* K2Sc2USe6 in No. 12: r2SCAN+rVV10 formation energy -1.79 eV per atom
* Fr2TlScBr6 in No. 225: r2SCAN+rVV10 formation energy -1.81 eV per atom
* Ti12AuGa3 in No. 47: r²SCAN formation energy -0.36 eV per atom
* ZrCu2Zn20 in No. 227: r²SCAN formation energy -0.13 eV per atom
* Fr2YInBr6 in Fm-3m: r2SCAN+rVV10 formation energy -1.82 eV per atom
* C16H12 in P21/c: r2SCAN+rVV10 formation energy 0.11 eV per atom
* Ba2Mn(HPO4)2(H2PO4)2 in P21/c: r2SCAN+U formation energy -2.30 eV per atom
* Na3Cu3As2 in No. 166: r²SCAN formation energy -0.38 eV per atom
* orthorhombic triiron boride: r²SCAN formation energy -0.10 eV per atom
* C16H10CuN12 in No. 2: r2SCAN+rVV10 formation energy 0.15 eV per atom
* V6O5F19 in No. 1: r2SCAN+U+rVV10 formation energy -2.72 eV per atom
* RbTl2F3 in No. 26: r2SCAN+rVV10 formation energy -2.19 eV per atom
* Ce2UTaN4 in No. 10: r²SCAN formation energy -1.57 eV per atom
* Y10NiZn3 in No. 194: r²SCAN formation energy -0.22 eV per atom
* Rh5CuGa4 in No. 123: r²SCAN formation energy -0.61 eV per atom
* SrAuIn4 in No. 63: r²SCAN formation energy -0.47 eV per atom
* TiTa2Nb in P4/mmm: r²SCAN formation energy 0.05 eV per atom
* RhPd5 in No. 65: r²SCAN formation energy 0.04 eV per atom
* C14H13AgF6N5P in P-1: r2SCAN+rVV10 formation energy -0.48 eV per atom
* Na2CaNpF8 in I-4m2: r²SCAN formation energy -3.77 eV per atom
* RbPtPaS3 in Cmcm: r2SCAN+rVV10 formation energy -1.51 eV per atom
* Sc2RhPt5 in No. 55: r²SCAN formation energy -1.05 eV per atom
* MgZnGa in P-6m2: r²SCAN formation energy -0.11 eV per atom
* Ac3Al4Sn2 in No. 12: r²SCAN formation energy -0.61 eV per atom
* K6YbBr8 in No. 225: r2SCAN+rVV10 formation energy -2.02 eV per atom
* Li4FeAsO6 in No. 5: r2SCAN+U formation energy -2.02 eV per atom
* Nb2Ni3Rh3 in No. 47: r²SCAN formation energy -0.42 eV per atom
* strontium chromate (SrCrO4) in No. 63: r²SCAN formation energy -2.54 eV per atom; vs lab value: SrCrO4 (monoclinic, P21/c): formation enthalpy = -1435 kJ/mol, or -2.479 eV/atom
* Gd4Ni11In20 in C2/m: r²SCAN formation energy -0.35 eV per atom
* Nb4Rh3Ir in Pmmm: r²SCAN formation energy -0.49 eV per atom
* potassium gallium hydride (KGaH4) in No. 62: r²SCAN formation energy -0.26 eV per atom
* Sr2Cu2In3 in C2/m: r²SCAN formation energy -0.31 eV per atom